## gas-phase reaction Ir(C5Me5)(cod) → Ir(C5Me5) + cod, cod: 1,5-cyclooctadiene
a collision-limit estimate on ωB97M-V//PBE0-D3(BJ) results
remark: not checked against measurements
upper bound on log10(k∞/s⁻¹) at 200 °C: -32.8
upper bound on log10(k∞/s⁻¹) at 300 °C: -23.4
upper bound on log10(k∞/s⁻¹) at 400 °C: -16.8

## gas-phase reaction Pd(PF3)4 → Pd(PF3)3 + PF3
a collision-limit estimate on ωB97M-V//PBE0-D3(BJ) results
remark: not checked against measurements
upper bound on log10(k∞/s⁻¹) at 200 °C: 11.3

## the gas-phase reaction [Ca(OMe)2]2 → 2 Ca(OMe)2
a collision-limit estimate on PBE0-D3(BJ) results
remark: not checked against measurements
upper bound on log10(k∞/s⁻¹) at 200 °C: -6.9
upper bound on log10(k∞/s⁻¹) at 300 °C: -2.4
upper bound on log10(k∞/s⁻¹) at 400 °C: 0.7

## gas-phase reaction LaCp3 → LaCp2 + Cp
a collision-limit estimate on ωB97M(2)//PBE0-D3(BJ) results
remark: not checked against measurements
upper bound on log10(k∞/s⁻¹) at 200 °C: -25.6
upper bound on log10(k∞/s⁻¹) at 300 °C: -17.4
upper bound on log10(k∞/s⁻¹) at 400 °C: -11.6

## gas-phase reaction AlCl3(py) → AlCl3 + pyridine, py: pyridine
a collision-limit estimate on PBE0-D3(BJ) results
remark: not checked against measurements
upper bound on log10(k∞/s⁻¹) at 200 °C: -0.7
upper bound on log10(k∞/s⁻¹) at 300 °C: 2.7

## gas-phase reaction Hf(NCO)(OMe)3 → Hf(OMe)3 + NCO
a collision-limit estimate on CCSD(T)//PBE0-D3(BJ) results
remark: not checked against measurements
upper bound on log10(k∞/s⁻¹) at 200 °C: -38.8
upper bound on log10(k∞/s⁻¹) at 300 °C: -28.6
upper bound on log10(k∞/s⁻¹) at 400 °C: -21.4

## gas-phase reaction Hf(NHMe)(OMe)3 → Hf(OMe)3 + NHMe
a collision-limit estimate on r²SCAN-D4//PBE0-D3(BJ) results
remark: not checked against measurements
upper bound on log10(k∞/s⁻¹) at 200 °C: -21.6
upper bound on log10(k∞/s⁻¹) at 300 °C: -14.4
upper bound on log10(k∞/s⁻¹) at 400 °C: -9.3

## gas-phase reaction Zr(SiMe3)(OMe)3 → Zr(OMe)3 + SiMe3
a collision-limit estimate on PBE0-D3(BJ) results
remark: not checked against measurements
upper bound on log10(k∞/s⁻¹) at 400 °C: 0.9